{"formula": "hexagonal GeSb4Te7", "sg": "P-3m1", "case": "Pt substituting for Sb (site 1 of 2), 1 in 16", "xc": "DFT-LDA", "remark": "doubtful", "M_tot per cell [μ_B]": 0.000, "maximum site-projected spin moment [μ_B]": 0.000}
{"formula": "F3IO", "sg": "P212121, no. 19", "case": "tin incorporated on the iodine sublattice, 12.5% Sn", "xc": "r2SCAN+rVV10", "M_tot per cell [μ_B]": 1, "maximum site-projected spin moment [μ_B]": 0.208}
{"formula": "N7Nb3Ta2V2", "sg": "P3m1, no. 156", "case": "chlorine incorporated on the nitrogen sublattice (site 4 of 7), 14.3% Cl", "xc": "DFT-LDA", "M_tot per cell [μ_B]": 0.000}
{"formula": "N2OTaY", "sg": "Pmc21, no. 26", "case": "neutral yttrium vacancy defect, 40-atom cell", "xc": "TM", "M_tot per cell [μ_B]": 3, "maximum site-projected spin moment [μ_B]": 0.452}
{"formula": "ZnBr2", "sg": "P42/nmc", "case": "Cu substituting for Zn, 1 in 8", "xc": "r2SCAN+D3(BJ)", "M_tot per cell [μ_B]": 1, "maximum site-projected spin moment [μ_B]": 0.459}
{"formula": "GeN4SiZr", "sg": "I212121, no. 24", "case": "bismuth incorporated on the germanium sublattice, 1 in 4", "xc": "vdW-DF2", "remark": "doubtful", "M_tot per cell [μ_B]": 0.280, "maximum site-projected spin moment [μ_B]": 0.052}
{"formula": "Au5Co3CuIn6", "sg": "P31m, no. 157", "case": "middle pair", "xc": "HSE", "remark": "doubtful", "M_tot per cell [μ_B]": 12.28}
{"formula": "InAlB2N4", "sg": "Pm", "case": "neutral B vacancy (site 1 of 2), 32-atom cell", "xc": "LAK", "M_tot per cell [μ_B]": 3.001, "maximum site-projected spin moment [μ_B]": 0.553}
{"formula": "KFeMo2O8", "sg": "P-3", "case": "neutral Fe-on-Mo antisite, 36-atom cell", "xc": "LDA+U", "M_tot per cell [μ_B]": 17, "maximum site-projected spin moment [μ_B]": 4.117}
{"formula": "CoRh2W", "sg": "Ama2, no. 40", "case": "neutral cobalt on the tungsten site, 32-atom cell", "xc": "r²SCAN", "remark": "doubtful", "M_tot per cell [μ_B]": 14.34}
{"formula": "HgK2P2Rb2", "sg": "R-3m, no. 166", "case": "sulfur incorporated on the phosphorus sublattice, 1 in 8", "xc": "mTASK", "remark": "doubtful", "M_tot per cell [μ_B]": 1}
{"formula": "alpha-RbN3", "sg": "I4/mcm", "case": "Ra substituting for Rb, 1 in 8", "xc": "DD-RSH-CAM", "remark": "doubtful", "M_tot per cell [μ_B]": 0.250, "maximum site-projected spin moment [μ_B]": 0.027}
{"formula": "At", "case": "substitutional tellurium atom in a sheet, 1 in 32", "xc": "r²SCAN", "M_tot per cell [μ_B]": 1, "maximum site-projected spin moment [μ_B]": 0.376}
{"formula": "SO3", "sg": "P21/c", "case": "P substituting for O (site 2 of 3), 1 in 24", "xc": "vdW-DF-cx", "M_tot per cell [μ_B]": 1, "maximum site-projected spin moment [μ_B]": 0.775}
{"formula": "In2S5Zn2", "sg": "R3m, no. 160", "case": "phosphorus incorporated on the sulfur sublattice (next to 1 Zn), 1 in 20", "xc": "BEEF-vdW", "remark": "doubtful: the moment doesn't fit the electron count, so bands are partly filled on this k-mesh", "M_tot per cell [μ_B]": 0.557, "maximum site-projected spin moment [μ_B]": 0.119}
{"formula": "Al2MgO4 spinel", "sg": "Fd-3m, no. 227", "case": "copper incorporated on the aluminum sublattice, 1 in 16", "xc": "rMGGAC", "M_tot per cell [μ_B]": 2, "maximum site-projected spin moment [μ_B]": 1.063}
{"formula": "F5Fr4Tl", "sg": "I4, no. 79", "case": "neutral fluorine vacancy defect (5-fold site), 40-atom cell", "xc": "DFT-LDA", "M_tot per cell [μ_B]": 0.999, "maximum site-projected spin moment [μ_B]": 0.159}
{"formula": "Cd2S5Zn3", "sg": "Cm, no. 8", "case": "antimony incorporated on the sulfur sublattice (next to 4 Zn), 1 in 15", "xc": "r²SCAN", "remark": "doubtful", "M_tot per cell [μ_B]": 0.333, "maximum site-projected spin moment [μ_B]": 0.076}
{"formula": "AgNCO", "sg": "P21/m", "case": "Ni substituting for Ag, 1 in 8", "xc": "rev-vdW-DF2", "M_tot per cell [μ_B]": 0.999, "maximum site-projected spin moment [μ_B]": 0.825}
{"formula": "AgBr6Fr2La", "sg": "Fm-3m, no. 225", "case": "selenium incorporated on the bromine sublattice, 1 in 18", "xc": "r²SCAN", "M_tot per cell [μ_B]": 1, "maximum site-projected spin moment [μ_B]": 0.341}
{"formula": "monoclinic Ga2S3", "case": "lead incorporated on the gallium sublattice (site 2 of 2), 1 in 12", "xc": "r²SCAN", "M_tot per cell [μ_B]": 1, "maximum site-projected spin moment [μ_B]": 0.240}
{"formula": "lithium niobite (LiNbO2)", "case": "tungsten incorporated on the lithium sublattice, 1 in 8", "xc": "PBEsol+SOC", "M_tot per cell [μ_B]": 0.966, "maximum site-projected spin moment [μ_B]": 0.624, "max. abs. orbital moment on a single atom [μ_B]": 0.129}
{"formula": "Cr2MnO6Sn", "sg": "R3, no. 146", "case": "indium incorporated on the manganese sublattice, 1 in 4", "xc": "GGA-PBEsol", "remark": "doubtful: the moment doesn't fit the electron count, so bands are partly filled on this k-mesh", "M_tot per cell [μ_B]": 9.854, "maximum site-projected spin moment [μ_B]": 4.073}
{"formula": "Cd2Mn3O8", "sg": "C2/m, no. 12", "case": "nitrogen incorporated on the oxygen sublattice (site 1 of 3), 1 in 16", "xc": "AK13", "remark": "not the ground state; doubtful", "M_tot per cell [μ_B]": 17, "maximum site-projected spin moment [μ_B]": 3.011}
{"formula": "rhombohedral LaAlO3", "sg": "R-3c", "case": "Ru substituting for Al, 25% Ru", "xc": "GGA-PBEsol", "M_tot per cell [μ_B]": 1, "maximum site-projected spin moment [μ_B]": 0.598}
{"formula": "Y2C3N6", "sg": "C2/m", "case": "As substituting for C (site 2 of 2), 1 in 9", "xc": "DFT-LDA", "M_tot per cell [μ_B]": 1, "maximum site-projected spin moment [μ_B]": 0.223}
{"formula": "Ag3Mn3Na3STe5", "sg": "Cm, no. 8", "case": "close pair", "xc": "r²SCAN", "remark": "not the ground state", "M_tot per cell [μ_B]": 30, "maximum site-projected spin moment [μ_B]": 4.535, "pair association energy (negative favors association) [eV]": -0.287}
{"formula": "BeZnSe2", "sg": "Pna21", "case": "Bi substituting for Se (site 1 of 2), 1 in 16", "xc": "r²SCAN", "M_tot per cell [μ_B]": 1, "maximum site-projected spin moment [μ_B]": 0.185}
{"formula": "K2BaCuN6O12", "sg": "Fmmm", "case": "neutral Ba-on-K antisite, 44-atom cell", "xc": "r²SCAN", "M_tot per cell [μ_B]": 1, "maximum site-projected spin moment [μ_B]": 0.320}
{"formula": "Co2TiO4", "sg": "Imma", "case": "Ta substituting for Ti, 1 in 4", "xc": "r²SCAN", "remark": "not the ground state", "M_tot per cell [μ_B]": 23, "maximum site-projected spin moment [μ_B]": 2.603}
{"formula": "SrCa2WN4", "sg": "Pmn21", "case": "Ag substituting for Sr, 1 in 4", "xc": "BLYP", "M_tot per cell [μ_B]": 0.999, "maximum site-projected spin moment [μ_B]": 0.198}
{"formula": "delafossite AlCuO2", "sg": "R-3m, no. 166", "case": "titanium incorporated on the aluminum sublattice, 1 in 16", "xc": "GGA-PBEsol", "M_tot per cell [μ_B]": 1, "maximum site-projected spin moment [μ_B]": 0.623}